Simulation summary

1. PdSi in Pnma, MnP-type structure, axes b < a < c, in tension along [100], other stresses relaxed: r²SCAN (remark: past the first instability in r2SCAN) length of the most stretched Pd–Pd bond at 15% tensile strain 3.273 Å, length of the most stretched Pd–Pd bond at 17.5% tensile strain 3.339 Å, length of the most stretched Pd–Pd bond at 20% tensile strain 3.407 Å